{"compound": "a-InGaZnO4", "system": "random atom, defectless", "method": "HSE06 ΔSCF on r²SCAN geometries", "remark": "not checked against measurements; a learned potential made the glass", "average Zn 2p chemical shift for zinc bonded to 5 O (5 sites, relative to the mean zinc binding energy in the defect-free film) [eV]": -0.08}